First-principles data

- Ge2 Pd1 Pt1 in Pmn2₁, -0.75% biaxial strain in the (001) plane: r2SCAN calculated band gap 0.00 eV